Calculated properties

| Formula | Space group | System | Method | Remark | Substitution energy [eV] |
|---|---|---|---|---|---|
| VSiC2 | P3m1, trigonal | Al-for-Si substitution, 1 out of 9 | LDA | doubtful: it includes the strain energy of another functional's geometry | 0.3 |